Computed values

With DD-r2SCAN + one-dimensional multiphonon theory with HSE06 coupling, we obtain for bismuth at the silicon position in beta-trisilicon tetranitride (space group P63/m, #176) (spin state with total moment 1 μB for defect charge -2 and 0 μB for defect charge -3) (remark: it has rearranged away from the named sites; one vibration describes it poorly; the repulsion is overstated; depends on where the coupling is taken; such values missed their lab check badly, and real capture can be far faster) a σn (direct multiphonon, 300 K, q = -2) of 7.7e-20 cm². With HISS + one-dimensional multiphonon theory with HSE06 coupling, we obtain for the complex formed by a gallium vacancy and an oxygen vacancy in indium gallium zinc oxide (space group P2/m, #10) (cation-ordered cell, O site with 2 Ga + 2 Zn neighbours and average bond length 1.99 Å, M = 2 μB at charge +1, M = 1 μB at charge 0) (remark: one charge is never the lowest (negative U); from an extrapolated curve; other routes probably dominate; depends on where the coupling is taken; such values missed their lab check badly, and real capture can be far faster) a σn (direct multiphonon, 300 K, q = +1) of 4.3e-18 cm². Calculations on Mo on Hf's site in monoclinic HfO2 (space group P21/c) (net spin 1 μB at charge +1 and 2 μB at charge 0) with DD-r2SCAN + one-dimensional multiphonon theory with HSE06 coupling (remark: the host also self-traps holes; from an extrapolated curve; such values missed their lab check badly, and real capture can be far faster) yield a direct NMP hole capture cross section, 300 K, charge state 0 of 2.8e-23 cm². With HSE06 + one-dimensional multiphonon theory, we obtain for interstitial Hf in diamond cubic Si (space group Fd-3m) (net spin 3 μB at charge +1 and 2 μB at charge 0) (remark: the spin is unsure; from an extrapolated curve; other routes probably dominate; such values missed their lab check badly, and real capture can be far faster) a σn (direct multiphonon, 300 K, q = +1) of 8.1e-15 cm², a σn (direct multiphonon, 150 K, q = +1) of 3.6e-15 cm², a σn (direct multiphonon, 450 K, q = +1) of 1.6e-14 cm², a direct multiphonon rate coefficient for electron capture at T = 300 K into the defect with initial charge q = +1 of 1.7e-07 cm³/s and an activation energy of the electron capture cross-section near 300 K, charge state +1 of 0.04 eV. With r2SCAN + one-dimensional multiphonon theory with HSE06 coupling, we obtain for the complex formed by an oxygen vacancy and an oxygen vacancy in β-gallia (space group C2/m, #12) (on O bonded to 3 Ga at 1.87 Å on average and O bonded to 3 Ga at 1.87 Å on average, magnetization 1 μB per cell at charge +1 and 0 μB per cell at charge 0, not the lowest-energy form at charge +1) (remark: one charge is never the lowest (negative U); the host also self-traps holes; depends on where the coupling is taken; such values missed their lab check badly, and real capture can be far faster) a direct NMP hole capture cross section, 300 K, charge state 0 of 1.8e-15 cm². With DD-r2SCAN + one-dimensional multiphonon theory with HSE06 coupling, we obtain for an aluminum vacancy in α-aluminium oxide (spin state with total moment 3 μB for defect charge 0 and 2 μB for defect charge -1) (remark: the spin is unsure; the carrier changes its orbital on the way; from an extrapolated curve; other routes probably dominate; such values missed their lab check badly, and real capture can be far faster) a direct NMP hole capture cross section, 300 K, charge state -1 of 1.6e-17 cm². With DD-r2SCAN + one-dimensional multiphonon theory with HSE06 coupling, we obtain for the complex formed by antimony at the silicon position and a germanium vacancy in zinc-blende SiGe (space group F-43m, #216) (alloy with ordered site occupancy, spin-only moment 1 μ_B at charge state 0, 0 μ_B at charge state -1) (remark: the same atoms are lower as another defect; may be a broken-symmetry spin state; it has rearranged away from the named sites; a lower electronic state was found; the carrier changes its orbital on the way; a real capture probably passes through an excited state; one vibration describes it poorly; from an extrapolated curve; such values missed their lab check badly, and real capture can be far faster) a σn (direct multiphonon, 300 K, q = 0) of 9.4e-20 cm². With DD-r2SCAN + one-dimensional multiphonon theory with HSE06 coupling, we obtain for the complex formed by calcium at the gallium position and a nitrogen vacancy in hexagonal gallium(III) nitride (spin state with total moment 0 μB for defect charge +2 and 1 μB for defect charge +1) (remark: such values missed their lab check badly, and real capture can be far faster) a direct NMP hole capture cross section, 300 K, charge state +1 of 2.4e-17 cm².